DFT results

compound & space group & functional & result \\
\hline
Ca2MnPd3Ge4 & P-4m2 & r²SCAN & Mn atomic magnetic moment μ(Mn) 3.71 μB \\
IrRhCa2Si2 & Ibam, No. 72 & r²SCAN & density of states at the Fermi level with spin-orbit coupling 0.45 per eV per atom; cohesion energy calculated with SO coupling 5.06 eV per atom \\
GaIrTiMg & F-43m, No. 216 & r²SCAN & electron effective mass for density of states calculations 9.2 m_e; Nc at 300 K 7e+20 per cm³; spacing of the two lowest CBs 0.02 eV; effective mass of holes 0.89 m_e; mh* (DOS) 3.6 m_e; effective density of states in the valence band at 300 K 1.7e+20 per cm³ \\
In3RhSc4 & P4/mmm, No. 123 & r²SCAN & volume 21 Å³/atom \\